Simulation summary

| compound | system | functional | remark | net Ru growth per cycle (300 °C) [atoms/nm²] | net Ru growth per cycle (400 °C) [atoms/nm²] |
|---|---|---|---|---|---|
| thermal ALD of ruthenium on Ru(10-11) with bis(ethylcyclopentadienyl)ruthenium as the precursor and H2O as the co-reactant | doses: 10 Pa for 2 s then 100 Pa for 10 s, with 5 s purges | a mean-field microkinetic model on r2SCAN+rVV10//rev-vdW-DF2 (worse than guessing on published processes) | this model missed its lab check; the model has no sink for the precursor's carbon, so any that stays limits growth; self-limited growth | 0.38 | 1.6 |